Simulation summary

otherwise bare InAs(110), reaction H2(g) + CH3* → H* + CH4(g) (exchange with a surface group; the molecule's H atom bonds to the surface group's C atom, and the rest of the molecule stays on the surface) at a surface In atom, co-adsorbed H on an adjacent As, slab supercell with 1.57 nm² surface area per side
functional: r2SCAN+rVV10
R(H-C) in the transition-state geometry, new bond: 1.48 Å
TS bond length of the H–H bond that is cleaved: 0.98 Å
TS bond length of the In–C bond that is cleaved: 2.39 Å
lower bound on the imaginary mode frequency at the first-order saddle point: 1079 1/cm